Simulation summary

LiFe₆SnGe₃ in R3m, rhombohedral (-0.8% biaxial strain in the (0001) plane) was studied in PBEsol, where its calculated Eg equals 0.00 eV.

monoclinic ZnWO₄ (+1% biaxial strain in the (001) plane, other dimensions held) was studied in PBE, where its calculated Eg equals 2.83 eV.

Within PBE, LaYCr2O6 in R3 (-1% uniaxial strain along [0001]) is found to have a calculated Eg of 1.53 eV.

ordered Sn₀.₅Si₀.₅O₂ in Pmmm, orthorhombic was studied in r²SCAN, where its calculated Eg equals 2.59 eV.